## AsI3 (space group R-3)
rev-vdW-DF2 results
mh* (harmonic average over directions): 0.952 m0

## Ga3AlN2P2 (space group Cm)
DFT-LDA results
remark: doubtful: it includes the strain energy of another functional's geometry
formation energy: -0.38 eV atom⁻¹

## Bi2RuLaO6 (space group R3)
MACE-MPA-0 (machine-learned potential) results
remark: without LO-TO splitting
top zone-centre optical mode: 534 cm-1

## SnWS2Se2 (space group P-6m2)
DFT-LDA results
density of states within about 0.2 eV of the Fermi energy: 0.282 states/eV per atom